First-principles data

t-Hf<sub>0.5</sub>Zr<sub>0.5</sub>O<sub>2</sub> (101) slab in vacuum (P42/nmc, 6 cation layers), indexed on a 3.6 × 3.6 × 5.2 Å cell, Hf and Zr in alternate planes, bare, doped with 2 Lu for Hf and 1 O vacancy per 45 Å² cell, dopants in the second cation layer by r2SCAN on r2SCAN+rVV10 geometries (remark: not checked against measurements) -> Lu dopant solution energy vs. bixbyite Lu<sub>2</sub>O<sub>3</sub> taken in and monoclinic HfO<sub>2</sub> expelled -0.607 eV per Lu, vacuum-level step change ΔΔE_vac (doped minus undoped, dopant side minus opposite side) -1.02 eV